Calculated properties

At the r²SCAN level, the (101̄2) face of Al1 La1 Sr1 (#194) shows a surface energy σ of 0.72 J m⁻².
At the r²SCAN level, Pd5 Se8 (#2) shows a density of 5.95 g/cm^3, a formation energy with respect to competing phases of 63 meV per atom, a cohesive energy of the solid of 3.41 eV per atom and an electronic DOS g(EF) of 0.09 per eV per atom.
At the RPBE level, the (010) face of Cu2 Ge1 Mn1 Se4 (#31) (slab: large) shows a RPBE ΔE_ads(*O) of 1.909 eV, a ΔE_OOH* (RPBE) of 4.13 eV and a DFT-RPBE adsorption energy of atomic oxygen minus that of OOH of -2.22 eV.
According to r²SCAN, Se4 Si1 Sn1 (#82) has an enthalpy of formation of -0.46 eV per atom.
At the r²SCAN+rVV10 level, the (001) surface of CaNi2As2 (I4/mmm) (no spin) shows a surface energy σ of 1.08 J m⁻².
At the HSE06 level, Cr2SiO4 (Fddd) shows a calculated electronic band gap of 4.10 eV.
According to derived from HSE06, and from the study of doping limits (r²SCAN, against HSE06's band edges), Ge1 Se2 Sr1 (#26) has a separation of the n-type and p-type Fermi-level pinning energies of 1.27 eV.
According to HSE06, Mg1 Mn1 Te2 (#33) has a calculated direct band gap of 3.35 eV.
At the r²SCAN+U level, Fe17 O42 Ti11 (#1) shows a maximum local moment m_max of 3.97 Bohr magnetons, a magnetic polarization J of 0.70 T and an energy gain of the FM state over the most stable alternative spin configuration of -55 meV per magnetic atom.
According to r²SCAN, Al1 B1 Fe1 (#63) has an enthalpy of formation of -0.18 eV per atom.
According to RPBE, the (0001) face of Al1 N2 Zr4 (#194) (slab: large) has a RPBE ΔE_ads(*O) of -3.148 eV.
At the r²SCAN level, In8 Li2 Ni1 (#123) shows a net magnetization of 0.00 μB per atom.
According to HSE06, Ge15 O56 Sc16 Sn1 (#166) has a calculated band gap with SOC of 5.52 eV.
At the r²SCAN level, the (001) face of Mg1 P2 (#92) shows an ionization potential (IP) of 4.71 eV.
According to r²SCAN, Rb2LiGaF6 (R-3m) has a density of 4.30 g/cm^3, a formation energy with respect to competing phases of -18 meV per atom and a cohesive energy of the solid of 4.22 eV per atom.
At the r²SCAN level, MgNi5As2 (Immm) shows a K0 of 148 GPa.
According to r²SCAN, Ga1 Se3 Y4 (#166) (spin-restricted) has a calculated electronic band gap of 0.00 eV.
At the HSE06 level, Bi16 Fe1 O56 Sn15 (#2) shows a calculated electronic band gap of 1.60 eV.
According to r²SCAN, Ga1 La1 Te2 (#63) has a net magnetization of 0.00 μB per atom.
According to r²SCAN, Fe5 Ga6 Rh1 (#65) has a formation energy of the most stable exchange antisite pair of -0.09 eV.
According to r²SCAN, the (110) face of antiperovskite Nd₃TlN has an E_vac − EF of 2.39 eV.
According to the study of doping limits (r²SCAN, against HSE06's band edges), Se1 Te2 Zn3 (#9) has an n-type doping limit below the conduction band minimum of 0.17 eV and an EF − EV at the p-type doping limit of -0.49 eV.
At the r²SCAN level, Al1 Cu1 Se4 Sn1 (#82) shows a density of 4.95 g/cm^3, a formation energy with respect to competing phases of 4 meV per atom and a cohesive energy of the solid of 3.59 eV per atom.
According to r²SCAN, interstitial Na in Rh2WO6 (P42/mnm) has a binding energy (BE) of one additional Na atom of -0.11 eV, a voltage on addition of one Na atom of -0.11 V, an excess volume of the cell with one added Na atom over the pristine cell of 8.4 Å³ and a net spin moment change of the simulation cell after inserting one sodium atom of 0.00 Bohr magnetons.
At the r²SCAN level, C3 Sm2 W2 (#12) shows a K0 of 170 GPa.
At the r²SCAN+DMFT at 600 K, paramagnetic level, monoclinic wolframite-type copper(II) tungstate (double counting: following, kelvin: 600) shows a DMFT long-time local moment along one axis in the paramagnetic state, maximum over sites of 0.86 Bohr magnetons and a largest single-axis instantaneous local moment from dynamical mean-field theory of 0.95 Bohr magnetons.
At the r²SCAN level, Hg1 Zr1 (#123) shows a density of 11.35 g/cm^3 and an electronic DOS g(EF) of 0.548 per eV per atom.
At the r²SCAN+rVV10 level, Sb1 Sn4 Sr3 (#140) shows a K0 of 36 GPa.
According to the study of a defect (r²SCAN, along one configuration coordinate), Ni on Al's site in alpha-Al2O3 (R-3c) has a defect emission linewidth (FWHM) at T = 300 K of 0.79 eV and a defect Huang-Rhys factor S of 13.9.
At the r²SCAN level, Al1 Fe8 Sc3 (#160) shows a V/N of 14.2 A^3/atom.
According to r²SCAN, Pt1 Si2 (#58) has a K0 of 161 GPa.
According to r²SCAN, Ac4 N7 (#2) has a density of 8.88 g/cm^3, a cohesive energy of the solid of 5.35 eV per atom and an electronic DOS g(EF) of 0.309 per eV per atom.